First-principles data

With DD-PBE0, we obtain for interstitial chlorine in amorphous indium gallium zinc oxide (In:Ga:Zn = 5:1:3) (mean over sites, Fermi level at the conduction band minimum, against ½Cl2) (remark: a learned potential made the glass; not checked against measurements) a formation energy at charge -1 of -0.82 eV.